Calculated properties

Calculations on the etch step F2(g) → F (on the site's neighbour Si) + F (on the site's own Si), with the surface's Si-Si (the named bond) parted (the first reaction of F2 near the Si-Si chain bond of (*Si)(*SiH)2SiH) on Si(110):H (1 H per top Si) (1.25 nm² cell) with r2SCAN+rVV10 yield a ΔZPE of reaction, from isolated reactants to product of 0.10 eV.